Computed values

We ran r2SCAN on BaTa2F12 in P1 and found that its incompressibility is 20 GPa. When CsCeS2 in P6_3/mmc is calculated with r2SCAN+rVV10, the mn* parallel to the (001) plane is 0.91 m0 and the electron effective mass along the c axis is 0.72 m0. When Cs3Pm2DySe6 in C2/m is calculated with r2SCAN+rVV10, the electron band mass is 0.48 m0. We ran r2SCAN on Sb-121 Mossbauer data on CsSbPoO6 in Imma and found that its Sb Mössbauer shift δ (w.r.t. InSb) is 8.66 mm/s, its electric quadrupole interaction parameter eQV_zz for antimony is 2.78 mm/s, its electric field gradient Vzz at Sb is -6.35 ×10²¹ V/m² and its Sb quadrupolar asymmetry parameter ηQ is 0.17. We ran r2SCAN+SOC on Cu2MoSe4 in I-42m and found that its VB spin splitting is 0.00 meV, its valence-band spin-splitting coefficient α is 0.13 eV Å, its CB spin splitting is 0.00 meV and its CB spin-splitting coefficient α is 0.11 eV Å. When C26H42Cl4N4O in P1 is calculated with r2SCAN+rVV10, the electron band mass is 47.00 m0. We ran r2SCAN+rVV10 shifted to the HSE06 gap on AuAsS4 in P-1 and found that its refractive index at 589 nm in a direction 39° from the b axis is 2.48, its index of refraction at 589 nm along a principal axis tilted 28° from a is 2.59 and its n(589 nm) at 39° from c is 3.29. When RaLaZnAmO5 in Fmmm is calculated with r2SCAN, the V/N is 15.3 Å³/atom. We ran r2SCAN+rVV10 on RbGaHfBr6 in P-31c and found that its electron occupation of the 4p subshell per rubidium atom is 6.0, its occupied Rb 4p band center relative to the valence band maximum is -9.98 eV, its electron occupation of the 4s subshell per gallium atom is 1.9, its occupied Ga 4s band center relative to the valence band maximum is -2.65 eV, its electron occupation of the 4p subshell per gallium atom is 0.9 and its electron occupation of the 5d subshell per hafnium atom is 2.5. When Sc4Zn3Ge in R-3m is calculated with r2SCAN, the lightness in the CIE L*a*b* color space is 77, the a* value is 0.00, the CIELAB yellow-blue coordinate b* is 2 and the metric chroma C*ab is 2. When BiFeO3 in R3m is calculated with r2SCAN+U, the electron occupation of the 2p subshell per oxygen atom is 5.1 and the occupied O 2p band center relative to the valence band maximum is -2.44 eV. When ZrCrPt14 in P4/mmm is calculated with r2SCAN, the partial DOS of Zr 4d states at EF per eV and Zr atom is 0.24, the partial DOS of Cr 3d states at EF per eV and Cr atom is 1.21 and the partial DOS of Pt 5d states at EF per eV and Pt atom is 1.12.